DFT results

Q: What does r2SCAN+rVV10 give for hexagonal CsCdBr$_{3}$?
A: The mean Bader basin volume (Cs) is 39.5 Å³, the mean Bader basin volume (Cd) is 16.4 Å³ and the mean Bader basin volume (Br) is 37.4 Å³.

Task: estimate the r²SCAN result for Ni6RuPt (P4/mmm).
Answer: magnetisation 0.89 T and spin polarisation at Fermi level -60 %

Q: What does r²SCAN give for CaPdAu$_{3}$ (Cmcm)?
A: The resistivity times mean free path along worst axis is 22.6 ×10⁻¹⁶ Ω m².

Q: What does r²SCAN give for ScHfZn4 (F-43m)?
A: The wavelength (dip in reflectance) is 390 nm and the reflectance (dip in reflectance) is 36 %.

Q: What does r2SCAN+rVV10 give for Y$_{5}$NiBi$_{2}$ (Pnma)?
A: The nearest neighbours (Y–Ni) is 2.71 Å and the nearest neighbours (Y–Bi) is 3.14 Å.

Q: What does r²SCAN give for AgCuHfSe3 (Cmcm)?
A: The mean electron effective mass is 0.51 m_e.

Q: What does r²SCAN give for Sc$_{4}$TiCo$_{5}$ (P4/mmm)?
A: The volume is 15.0 Å³/atom.

Q: What does r²SCAN give for BaAu$_{5}$In (R$\bar{3}$m)?
A: The computed band gap with spin-orbit coupling is 0.00 eV.

Task: estimate the r²SCAN result for Sc$_{3}$ZrAl$_{4}$ (Pmma).
Answer: mean Bader basin volume (Sc) 12.6 Å³, mean Bader basin volume (Zr) 19.2 Å³ and mean Bader basin volume (Al) 24.3 Å³

Q: What does r²SCAN give for Ti2Se (Pnnm)?
A: The hydrostatic bulk modulus is 132 GPa.

Task: estimate the r2SCAN+rVV10 result for Y$_{4}$BTe$_{3}$ (Cmmm).
Answer: states at Fermi level with spin-orbit coupling 0.29 per eV per atom

Q: What does r²SCAN give for tetragonal CsAg2CeF8 (I422)?
A: The resistivity times mean free path along worst axis is 122 ×10⁻¹⁶ Ω m² and the spin polarisation of current is -100 %.

Task: estimate the r²SCAN result for Mg$_{2}$ScO$_{2}$(BO$_{3}$) (Pbam).
Answer: quadrupole coupling size (B) 2.70 MHz and highest NQR line (B) 1.35 MHz

Q: What does r²SCAN give for Zr$_{4}$TaZn$_{3}$ (P4/mmm)?
A: The electrons per atom (filled shells, Zr 4d) is 3.4, the band centre from the Fermi level (filled shells, Zr 4d) is -1.61 eV, the electrons per atom (filled shells, Ta 5d) is 4.0, the band centre from the Fermi level (filled shells, Ta 5d) is -1.46 eV, the electrons per atom (filled shells, Zn 3d) is 9.9 and the band centre from the Fermi level (filled shells, Zn 3d) is -7.20 eV.

Task: estimate the r²SCAN result for Y$_{6}$Mg$_{23}$Co (Fm$\bar{3}$m).
Answer: states at the Fermi level 0.61 per eV per atom

Task: estimate the r²SCAN result for Mg$_{6}$RhZn (I4/mmm).
Answer: nearest neighbours (Mg–Rh) 2.73 Å, nearest neighbours (Mg–Zn) 2.73 Å and nearest neighbours (Mg–Mg) 3.05 Å